Computed values

LAK predicts that MnPtSe4 in C2/m has a largest spin moment on one atom of 3.527 μB.
r2SCAN+rVV10 predicts that Te4 Ti1 W1 in Cmm2 has a lattice constant a of 3.631 Å, a lattice constant b of 14.12 Å, a lattice constant c of 6.322 Å, a density of 7.605 g/cm³ and a mean distance to the nearest neighbour of 2.741 Å.